DFT results

LDA predicts that wurtzite GaN co-doped with Mg (16.7% of cation sites) and Sn (16.7% of cation sites) (stress-free, one quasi-random Ga32Mg8Sn8N48 cell) (remark: the same calculation in r2SCAN+rVV10 missed its lab check) has a basal-plane high-frequency permittivity ε∞,11, 3 ∥ c of 6.15 and an ε∞ parallel to c of 6.39. HSE06 predicts that wurtzite Zn0.67Mg0.33O with substitutional Na on 8.33% of cations, charge-compensated by O vacancies on 4.17% of the O sublattice (stress-free, one quasi-random Zn28Mg16Na4O46 cell) (remark: the same calculation in r2SCAN+rVV10 missed its lab check) has a basal-plane high-frequency permittivity ε∞,11, 3 ∥ c of 3.22 and an ε∞ parallel to c of 3.27.